DFT results

Ca2Pd2AgIn5 (space group P4/mbm) by DFT (r2SCAN) → dNN(Pd–In) 2.73 Å, dNN(Ca–Pd) 2.94 Å, dNN(Ag–In) 3.06 Å